Calculated properties

[CCSD(T)//ωB97X-D3(BJ)] the gas-phase dissociative ionization e⁻ + Mo(NtBu)(OH) → Mo(OH)⁺ + NtBu + 2 e⁻ (remark: not checked against measurements; a large triples correction): thermochemical threshold energy at 0 K = 12.78 eV
[transition-state theory on HSE06-D3(BJ)//r2SCAN+rVV10] α-cristobalite SiO2(101) surface with a single-silanol density of 4.9 nm⁻², reaction O-Mn(iPr-amd)* + N2H4 → O-Mn(NHNH2)* + HiPr-amd (co-reactant's ligand exchange; following O-H* + Mn(iPr-amd)2 → O-Mn(iPr-amd)* + HiPr-amd; the grafted Mn is bonded to one O and one OH of the surface; iPr-amd = N,N'-diisopropylacetamidinato), slab model with a 1.63 nm² lateral cell (remark: r2SCAN+rVV10 missed its lab check on barriers; a barrierless path may exist; a lower path may exist; the products lie above the transition state): log10 of the rate constant of crossing the barrier in s⁻¹ (from the adsorbed state, 400 °C) = 7.8
[rev-vdW-DF2//r2SCAN+rVV10] Ge(111) whose top-layer Ge atoms each carry one F, etch step Br2(g) → Br (on a further Ge) + Br (on the site's own Ge), with the surface's Ge-Ge and Ge-Ge (the named bond) parted (the first reaction of Br2 near the Ge-Ge back bond of (*Ge)2GeF2; once the site has reacted with 1 F2), periodic surface cell, 1.25 nm² in area (remark: not checked against measurements; an adsorbed atom starts beneath the surface): adsorption energy before reaction (negative if bound) = -0.23 eV, reaction energy (from the separated reactants to the product) = -0.98 eV
[DD-r2SCAN] zinc-blende SeZn (F-43m), Li-on-Zn substitution (Li_Zn), most stable geometry for each charge state (remark: not checked against measurements): relaxation volume (charge -1, Fermi level at the valence band top) = -0.9 Å³, relaxation volume (charge -1, Fermi level at the conduction band bottom) = -12.1 Å³, slope of the formation energy with tensile biaxial strain in the (001) plane (charge -1, Fermi level at the valence band top) = 3 meV/%, slope of the formation energy with tensile strain under uniaxial stress along [110] (charge -1, Fermi level at the valence band top) = 2 meV/%
[PBEsol ΔSCF on r2SCAN+rVV10 geometries] clean (110) surface of InP, surface P atom (bonded to 3 In, and to O of the adsorbate; 0.2 Å below the adsorbate-free surface's top heavy atom; one of 2 alike) beside intact adsorbed RuO4, surface concentration Γ = 0.68 nm⁻² (remark: its lab check passed, but had no case like this; partly dissociated, with a bond stretched by over 18%; at best metastable, as a reacted form is lower): core-level P 2p3/2 binding energy (from the vacuum level of the adsorbate-free surface, calibrated to one measured line) = 134.78 eV, core-level P 2p3/2 binding-energy shift (relative to the substrate's own line) = 1.27 eV
[DD-PBE0 on HSE06 geometries] wurtzite GaN (P63mc), B–As complex (B_Ga–As_N), charge +1, spin 1/2, about Cs symmetry, nucleus: N with 1 B at 1.57 Å and 3 Ga at 2.01 to 2.06 Å, 2.87 Å from the atom with the most spin, mean of 3 alike: isotropic ¹⁴N hyperfine coupling a = 10.9 MHz, axial ¹⁴N hyperfine coupling b (A∥ = a + 2b) = 4.58 MHz, quadrupole coupling eQVzz/h of ¹⁴N = -0.94 MHz, net spin on the atom (in its Voronoi cell) = 0.088 electrons
[DFT-r2SCAN] cubic CTa (Fm-3m), vacancy-mediated Ga diffusion, occupying the C lattice site, associated with a missing C atom: Bader charge of Ga (at the transition state) = -0.62 e, magnetic moment of Ga (at the transition state) = 0 μB, relaxation volume (at the transition state) = 14.1 Å³, shortest Ga-Ta distance (at the transition state) = 2.21 Å, shortest Ga-C distance (at the transition state) = 2.72 Å
[DFT-r2SCAN] rutile GeO2 (P42/mnm) with W on 6.25% of the Ge sites (2.2×10²¹ cm⁻³), periodic array of neutral dopants, at the undoped r2SCAN lattice, site symmetry mmm, no spin-orbit coupling (remark: not checked against measurements; another form is close in energy, and other methods may prefer it; dopant states pin the Fermi level, so the carrier count is an estimate): mean energy of the lowest majority-spin W d level in the conduction band (above the valence band edge) = 2.85 eV, bottom of the lowest majority-spin W d level in the conduction band (above the valence band edge) = 2.75 eV, top of the lowest majority-spin W d level in the conduction band (above the valence band edge) = 2.90 eV, filling of the lowest majority-spin W d level in the conduction band = 96 %, share on W of the lowest majority-spin W d level in the conduction band = 69 %
[rev-vdW-DF2//r2SCAN+rVV10] SiH3(NMe2) adsorbed on β-Si3N4(0001) with 6.0 Si-H and 6.0 NH per nm², coverage 0.67 × 10¹⁴ cm⁻², molecular state (remark: not checked against measurements): adsorption energy (negative if bound) = -0.47 eV
[RPBE-D3(0) on r2SCAN+rVV10 geometries] one Xe atom on free-standing monolayer h-BN with a 16-atom hole (four rings, fused as in pyrene) whose 10 rim atoms each carry one H, the relaxed defect's two sides differ, and one is called the upper (remark: r2SCAN+rVV10 missed its lab check on the few such cases measured): adsorption energy (in its physisorption well on the upper side, negative if bound) = -0.182 eV
[HSE06 ΔSCF on r2SCAN+rVV10 geometries] AlN(0001) with 75% F coverage relative to the top-layer Al sites, surface Al atom (bonded to F and 3 N; 1.7 Å below the adsorbate-free surface's top heavy atom; one of 2 alike) beside intact adsorbed ZrCl4, surface concentration Γ = 1.00 nm⁻² (remark: its lab check passed, but had no case like this; the slab has an unscreened polarization field; the slab's own field lowers the top's lines by roughly 0.55 eV against the substrate's; a bond of the surface opens): core-level Al 2p3/2 binding-energy shift (relative to the substrate's own line) = -0.31 eV
[rev-vdW-DF2] reaction CHCHCHCHCCH* + O* → CHCHCCHCCH* + OH* on the Ir(100) surface (remark: this method missed its lab check): activation barrier from the separately adsorbed reactants = 1.28 eV
[detailed balance with unit sticking on optB88-vdW//rev-vdW-DF2] AlH(N(CH3)2)2 on the Al-terminated Ni2Al3(10-11) surface (remark: the same calculation in rev-vdW-DF2 missed its lab check on binding energies): log10 of the desorption rate constant in s⁻¹ (200 °C) = -14.6, log10 of the desorption rate constant in s⁻¹ (300 °C) = -8.6, log10 of the desorption rate constant in s⁻¹ (400 °C) = -4.4
[DFT-PBEsol] tetragonal Al3Ru2 (I4/mmm), randomly distributed N interstitials, concentration of 6.0 per 100 host sites: density of states at the Fermi level = 0.16 states/(eV atom)
[LAK on r2SCAN geometries] amorphous mixed oxide of indium, gallium and zinc in the atomic proportions 2:1:2, In atom (bonded to 5 O; 3.19 Å from the defect) at an O vacancy (charge +2; the missing O was bonded to 2 In, 1 Ga and 1 Zn; nearest metals Ga at 2.1 Å, Zn at 2.4 Å, In at 2.4 Å, In at 2.7 Å and Ga at 3.0 Å) (remark: such values missed their lab check, which had only other elements; a learned potential made the glass; includes a lasting rearrangement of the glass; the sign means little, as η is near 1): quadrupole coupling C_Q of ¹¹⁵In = 174 MHz
[DFT-HSE06] HfO4Zr (Pc), N–N complex (N_O–N_O), polar orthorhombic phase, Hf and Zr in alternate (001) planes, charge +1, spin 1/2, on the O site with 1 Hf and 2 Zr at a mean 2.11 Å and the O site with 1 Hf and 2 Zr at a mean 2.11 Å, about C1 symmetry, nucleus: Zr with 6 O at 2.11 to 2.34 Å and 1 N at 2.19 Å, 3.03 Å from the atom with the most spin (remark: the isotropic part lacks core polarization): axial ⁹¹Zr hyperfine coupling b (A∥ = a + 2b) = -7.89 MHz
[r2SCAN on r2SCAN+rVV10 geometries] clean Pt(111) surface, N atom (in N2; bonded to N) of reacted N2O (split into N2 (on Pt) and O (on Pt)), surface concentration Γ = 0.94 nm⁻² (remark: other products may be lower): Bader charge of N (ground state) = 0.39 e, Bader charge of N (with the core hole, counting its charge) = -0.57 e, adsorbate's gain of Bader electrons with the core hole (which overstates the charge transfer) = 0.94
[TASK on r2SCAN+rVV10 geometries] tetragonal P4mm BaTiO3(001) ferroelectric capacitor with Pt(001) electrodes under short-circuit boundary conditions, N = 17 cation planes, BaO-terminated, fcc Pt with the film's in-plane lattice constant, sharp-interface single-domain model, Pb on all terminal cation sites of the top interface (remark: not checked against measurements): difference between the polarities in the two interfaces' mean electron barrier (polarized up minus down) = -0.38 eV
[r2SCAN+rVV10] 3-atom Re cluster on the bare RuAl(110) surface, unreacted with the surface (remark: this method missed its lab check; the program warned about an electronic state; the slab's magnetism may be an artefact): energy of the heaped or upright form less the flat-lying form = 1.38 eV
[harmonic transition-state theory on RPBE//rev-vdW-DF2] *CH3CH2I → *CH3CHI + *H on PF3*-precovered Mo(110), 3.6 PF3* nm⁻², slab area 1.12 × 10⁻¹⁴ cm² per cell (remark: the path may rise further; only an estimate, as no saddle converged; further bonds break past the saddle): log10 of the forward rate constant in s⁻¹ (200 °C) = -1.2, log10 of the forward rate constant in s⁻¹ (300 °C) = 1.5, log10 of the forward rate constant in s⁻¹ (400 °C) = 3.4
[r2SCAN+rVV10] freestanding ZrO2 membrane with (-111) faces and 6 cation layers, derived from the monoclinic P21/c polymorph, bare, doped with 1 Y for Zr and 1 interstitial H per 44 Å² cell, dopants in the middle layers (remark: not checked against measurements): mean effective coordination number of Y = 6.8, mean bond length of Y = 2.259 Å, mean Bader charge of Y = 2.24 e, shortest distance from Y to H = 2.69 Å, mean change in the bond vectors far from the dopants = 0.02 Å
[HSE06+rVV10 on r2SCAN+rVV10 geometries] single Nb atom on freestanding monolayer 1H-MoTe2 with a V_Mo defect (remark: the same calculation in r2SCAN+rVV10 missed its lab check): binding energy (at its deepest site, against the free atom, positive if bound) = 11.49 eV, energy relative to the free atom (at the transition state for passing through) = -4.24 eV, energy relative to an adatom on the pristine sheet (at its deepest site) = -9.18 eV, energy relative to an adatom on the pristine sheet (at the transition state for passing through) = -1.94 eV
[DFT-PBEsol] Ni at the coincidence-site interface formed by Ru(0001) and WC-structure TaN(0001) with Ta termination, one solute per 1.01 nm² of interface, lattice-matched at 16:13 surface cells with a 13.9° twist, mismatch strain of 2.2% and 2.2% taken up by TaN (remark: the same calculation in r2SCAN missed its lab check; an idealized interface, with no sites tried inside the TaN; the conductor would break within itself first): Rice-Wang change in the work of separation per solute atom (negative if embrittling) (solute on the TaN fracture surface) = 0.03 eV
[PBEsol on r2SCAN geometries] W (Pm-3n), Ag migration by the interstitial mechanism (remark: not checked against measurements; activation energies built on it missed their lab check): migration barrier (in all three dimensions) = 0.42 eV
[RPBE] interstitial B at the coincidence interface of Si-terminated CoSi2(111) with β-Si3N4(0001), one solute per 0.49 nm² of interface, lattice-matched at 4:1 surface cells with a 0° twist, mismatch strain of -1.2% and -1.2% taken up by Si3N4 (remark: not checked against measurements; an idealized interface, with no sites tried inside the Si3N4; it's nearly two separate defects in one place; depends on the coverage, as the cell is narrow): segregation energy from its most stable form, which pushes one Co off its site into an interstice, in bulk CoSi2 (negative if bound) (most stable site) = 0.11 eV
[DD-RSH-CAM] stibnite S3Sb2, Sn-on-S substitution (Sn_S), Wyckoff position 4c, coordinated by 3 Sb at an average distance of 2.75 Å (remark: a charge may not be stable; an unsure finite-size correction): transition level above valence band (+6/+4) = 0.19 eV, transition level below conduction band (+6/+4) = 1.62 eV
[DFT-r2SCAN] zinc-blende GeSi, Tc-on-Si substitution (Tc_Si), alloy with ordered site occupancies, energetically preferred defect structure taken separately for each charge (remark: not checked against measurements): relaxation volume (charge 0) = 2.7 Å³, slope of the formation energy with tensile biaxial strain in the (001) plane (charge 0, minimum over orientations) = -25 meV/%, slope of the formation energy with tensile biaxial strain in the (001) plane (charge 0, maximum over orientations) = -5 meV/%, slope of the formation energy with tensile strain under uniaxial stress along [110] (charge 0, minimum over orientations) = -12 meV/%, slope of the formation energy with tensile strain under uniaxial stress along [110] (charge 0, maximum over orientations) = -2 meV/%
[DFT-HSE06] monoclinic HfO2 (P21/c), Ti on Hf's site next to interstitial F, charge -2, spin 1/2, about C1 symmetry, nucleus: F with 3 Hf at 2.19 to 2.37 Å and 5 O at 2.28 to 2.52 Å, part of the defect, 3.25 Å from the atom with the most spin (remark: in a test radical the isotropic part was over 25% off the all-electron value): isotropic ¹⁹F hyperfine coupling a = -1.17 MHz, axial ¹⁹F hyperfine coupling b (A∥ = a + 2b) = 3.08 MHz
[r2SCAN on HSE06 geometries] beta-Ga2O3 (C2/m), Fe–C complex (Fe_Ga–C_O), charge +3, spin 2, on the Ga site with 6 O at a mean 2.00 Å and the O site with 3 Ga at a mean 1.87 Å, about Cs symmetry, nucleus: Ga with 4 O at 1.79 to 1.92 Å, 2.8 Å from the atom with the most spin, mean of 2 alike (remark: the isotropic part lacks core polarization; in a test radical the isotropic part was over 25% off the all-electron value): isotropic ⁶⁹Ga hyperfine coupling a = 1.27 MHz, axial ⁶⁹Ga hyperfine coupling b (A∥ = a + 2b) = 0.71 MHz
[transition-state theory with Eckart tunneling on ωB97M-V//ωB97X-D3(BJ)] gas-phase protolysis NiCp2 + CH3CH2OH → Ni(CH3CH2O)Cp + CpH (remark: this method missed its lab check on rates): log10 of the rate constant in cm³ molecule⁻¹ s⁻¹ (100 °C, high-pressure limit) = -27.7, log10 of the rate constant in cm³ molecule⁻¹ s⁻¹ (200 °C, high-pressure limit) = -24.9, log10 of the rate constant in cm³ molecule⁻¹ s⁻¹ (300 °C, high-pressure limit) = -23.0, log10 of the rate constant in cm³ molecule⁻¹ s⁻¹ (400 °C, high-pressure limit) = -21.7
[DFT-HSE06] InGaZnO4 in a low-density amorphous state at 4.75 g/cm³, O vacancy with two H 3.0 Å away (charge +1; as H2; the missing O was bonded to 1 Ga and 2 Zn; the metals nearest to the vacant site are Ga at 1.8 Å, Zn at 2.6 Å, Zn at 2.8 Å, In at 3.1 Å and Ga at 3.7 Å) (remark: not checked against measurements; a learned potential made the glass; the structure isn't a minimum in HSE06): energy relative to the mean of the two neighbouring charge states (positive if this form is never stable) = 0.99 eV
[HSE06 on r2SCAN geometries] amorphous In-Ga-Zn oxide (In:Ga:Zn = 1:3:6), Zn atom (bonded to 4 O; 2.89 Å from the defect) at interstitial H (charge +1; as a hydroxyl; nearest metals Zn at 2.3 Å, Zn at 2.4 Å, Zn at 2.8 Å, Zn at 2.9 Å and In at 2.9 Å) (remark: such values missed their lab check; a learned potential made the glass): quadrupole coupling C_Q of ⁶⁷Zn = -21.2 MHz